Simulation summary

Formula & Space group & Case & Method & Remark & Result \\
\hline
tetragonal Mg3Sc4Cu & P4/mmm, no. 123 & - & r²SCAN & - & lattice parameter a 3.267 Å; lattice parameter c 16.39 Å \\
trigonal IrPt2 & P-3m1, no. 164 & (10-10)-oriented surface, film 16.7 angstroms in thickness & GGA-PBEsol & - & density of states within about 0.2 eV of the Fermi energy 1.467 states/eV per atom \\
rhombohedral CoAg2Al2 & R3m, no. 160 & - & MACE-MPA-0 (machine-learned potential) & - & elastic stiffness coefficient c44 28.08 GPa; ν (Hill average) 0.341; longitudinal wave speed cL in a polycrystal 4.391 km/s; polycrystalline shear wave velocity 2.158 km/s; elastic-constant Debye temperature TD 290.4 K \\
monoclinic K4CuAgSb2 & C2/m, no. 12 & - & SevenNet-l3i5 (machine-learned potential) & - & G_Hill 7.05 GPa; Young's modulus E in the Hill approximation 18.37 GPa; highest zone-center phonon frequency of the computed cell 237.7 cm^-1; energy of mixing ΔE_mix (reference states: K2AgSb and K2CuSb, both in space group Cmcm) 2.996 meV atom⁻¹; ν (Hill average) 0.303; longitudinal wave speed cL in a polycrystal 2.680 km/s \\
trigonal Ti2Pt3S5Se5 & P3m1, no. 156 & V_S^0 center (site 2 of 5), 45-atom host supercell, chemical potentials taken from the elemental phases & HSE06+D3(BJ) & doubtful: it includes the strain energy of another functional's geometry & formation enthalpy 2.4 eV \\
orthorhombic BaCu2HfSe4 & I222, no. 23 & - & PET-OMat-S (machine-learned potential) & - & atomic volume 28 A^3/atom \\
SrMgAg2Ga2 & - & (10-10) film, about 12 Å thick, with Hg for the outermost Ag & r²SCAN & - & computed VBM–CBM gap 0.0 eV \\
MnCo2Ge & Fm-3m & Be substituting for Mn, 1 in 8 & r2SCAN+rVV10 & - & ΔE_sub 1.0 eV \\
InAlPAs & R3m & neutral Al-on-As antisite (next to 3 Al and 1 In), 32-atom cell & AM05 & - & computed HOMO-LUMO gap 0.000 eV \\
Zr6CoSn2 & P-62m & neutral Zr-on-Sn antisite, 27-atom cell & LDA & - & density of states within about 0.4 eV of the Fermi energy 1.052 states/eV per atom \\
KNaZnO2 & C2/c & - & GGA-PBEsol & - & computed minimum direct band gap 1.828 eV \\
monoclinic LiPoO2Br & P21/m, no. 11 & - & GGA-PBEsol & - & average electron effective mass 1.02 m₀ \\